Simulation summary

- gaseous indium tribromide (InBr3), Br atom (bonded to In; one of 3 alike), one molecule in free space: r2SCAN+rVV10 Br-In bond distance 2.44 Å